First-principles data

DFT-PBEsol predicts that half-Heusler MgCuSn (wavelength: 633, thickness: 10) has a least plasma energy over polarisations of 7.06 eV, a ratio of the second-greatest to the greatest of the three principal plasma energies of 1, a width of the clear window above the lowest plasmon of 0.00 eV, a reflectance at 633 nm of 20 %, a plasmonic quality −ε1/ε2 at 633 nm of 0.00 and a lightness L* of 68.
DFT-PBEsol gives ZnTi5N6 (C2/m, monoclinic) a density of 5.74 g/cm³, an energy above competing phases of 47 meV/atom and a states at Fermi level of 0.36 per eV per atom.
DFT-r2SCAN gives Zn2VO4 (Imma, orthorhombic) (transition: Néel) an energy of disordered spins above the order of 11 meV per spin, a share of their size that disordered spins keep of 102 % and a change of pressure as the spins disorder of 0.1 GPa.
Boltzmann equation in r²SCAN gives Sr4(CN2)N2 (Pnma, orthorhombic) a mean width of the phonons, as a share of their frequency, in r2SCAN at 300 K of 9.9 %.
r²SCAN+rVV10 gives SmP3O9 (C2221, orthorhombic) a bulk modulus of 82 GPa.
DFT-r2SCAN predicts that TiPt8 (I4/mmm, tetragonal) has a bulk modulus of 266 GPa.
DFT-PBEsol gives Dy5AuTl4 (111) (P4/mmm, tetragonal) a surface energy of 1.01 J/m2.
DFT-r2SCAN gives ZrFe3Si2 (21-32) (P6/mmm, hexagonal) a surface energy of 2.29 J/m2.
DFT-r2SCAN gives Ra4OF6 (201) (P42/nmc, tetragonal) an ionization potential of 3.90 eV.
DFT-r2SCAN gives pyrochlore Lu2Sn2O7 a lattice thermal conductivity in its best direction at 300 K by the Boltzmann equation in r2SCAN of 2.38 W/(m K).
Boltzmann equation in r²SCAN, with Ta's mass set to 92.9 gives Ba3Ta4O12 (Im-3m, cubic) (temperature: 300, mass of: Ta, mass: 92.9) (remark: without scattering by electrons; metallic, and in good metals electrons carry most of the heat; the lattice part leaves out scattering by electrons, so may be too high) a mean lattice thermal conductivity at 300 K by the Boltzmann equation in r2SCAN, with one element's mass changed of 12.12 W/(m K), a lattice thermal conductivity in its best direction at 300 K by the Boltzmann equation in r2SCAN, with one element's mass changed of 12.12 W/(m K), a lattice thermal conductivity in its worst direction at 300 K by the Boltzmann equation in r2SCAN, with one element's mass changed of 12.12 W/(m K), a ratio of the best direction's lattice thermal conductivity to the worst's at 300 K by the Boltzmann equation in r2SCAN, with one element's mass changed of 1.00, a mean lattice thermal conductivity with one isotope of each element at 300 K by the Boltzmann equation in r2SCAN, with one element's mass changed of 12.16 W/(m K) and a lattice thermal conductivity along a at 300 K by the Boltzmann equation in r2SCAN, with one element's mass changed of 12.12 W/(m K).
DFT-r2SCAN gives HfAu (210) (P4/mmm, tetragonal) a work function of 4.14 eV.
HSE06 with spin-orbit coupling where it matters, at 300 K predicts that BiInO4 (P2/c, monoclinic) (carriers: electrons) has a density-of-states mass of the electrons in HSE06 of 0.16 mₑ.
DFT-r2SCAN gives GaAl2P3 (P3m1, trigonal) a volume of 20.4 Å³/atom.
Boltzmann equation in the hybrid HSE06 gives ZnH3CPO4 (R-3, rhombohedral) a share of the lattice thermal conductivity that is tunnelling between modes at 300 K by the Boltzmann equation in HSE06 of 31.32 %, a ratio of the best direction's lattice thermal conductivity to the worst's at 300 K by the Boltzmann equation in HSE06 of 1.31, a lattice thermal conductivity in its worst direction at 300 K by the Boltzmann equation in HSE06 of 1.80 W/(m K), a mean width of the phonons, as a share of their frequency, at 300 K by the Boltzmann equation in HSE06 of 4.64 % and a mean lattice thermal conductivity in HSE06 at 300 K of 1.98 W/(m K).
r²SCAN+rVV10 gives Ba2CuGeSi2 (Imm2) a bulk modulus of 58 GPa.
Boltzmann equation in r²SCAN+rVV10 gives K4BeAs2 (R-3m, rhombohedral) a share of the lattice thermal conductivity that is tunnelling between modes at 300 K by the Boltzmann equation in r2SCAN of 8.67 %, a ratio of the best direction's lattice thermal conductivity to the worst's at 300 K by the Boltzmann equation in r2SCAN of 1.19, a lattice thermal conductivity in its worst direction at 300 K by the Boltzmann equation in r2SCAN of 1.25 W/(m K), a mean width of the phonons, as a share of their frequency, at 300 K by the Boltzmann equation in r2SCAN of 3.18 % and a mean lattice thermal conductivity in r2SCAN with dispersion forces at 300 K of 1.4 W/(m K).
r²SCAN+rVV10 predicts that Cu2ZnSnTe2Se2 (P1) has a density of 5.93 g/cm³, an energy above competing phases of 33 meV/atom and a cohesive energy of 3.32 eV/atom.
DFT-r2SCAN gives K2Mo3O10 (C2/c) a magnetic moment of 0.00 μB/atom.
r²SCAN+rVV10 gives LuNiGa (Pnma) a bulk modulus of 114 GPa.
DFT-HSE06 predicts that SnV3O9 (Cc, monoclinic) (temperature: 300) has a share of the heat-carrying phonons' scattering that is by four-phonon collisions at 300 K by the Boltzmann equation in HSE06 of 14.5 %, a free path beyond which half of the heat is carried at 300 K by the Boltzmann equation in HSE06 of 44.6 nm and a rise in the lattice thermal conductivity in HSE06 at 300 K with one isotope of each element of 0.21 %.
DFT-r2SCAN predicts that HfTa3C2 (P-3m1, trigonal) has a formation energy of -0.69 eV/atom.
DFT-HSE06 gives LaAsO4 (I41/amd) a calculated band gap of 6.10 eV.
DFT-r2SCAN predicts that Cr4ZnGaC2 (P-6m2, hexagonal) (remark: the magnetic order is undecided) has a largest atomic moment of 2.00 μB, a magnetisation of 0.06 T, a size of the spin polarisation at Fermi level of 34 % and a lead of parallel spins over the best other order of -82 meV per magnetic atom.